LiMn2S4 in Fd-3m, ε_[110] = -0.75%, uniaxial; DFT-PBE; density ρ 3.414 g/cm3; mean NN distance 2.341 Å; shortest S–X distance (X in the first shell) 2.338 Å; largest S–ligand distance in the first coordination shell 2.349 Å; average transverse strain 0.210 %